DFT results

## Pt3TeS3Se2 (P3m1), biaxial ε∥ = -3%, (0001) plane
OFR2 results
density of states within about 0.2 eV of the Fermi level: 0.117 states/eV per atom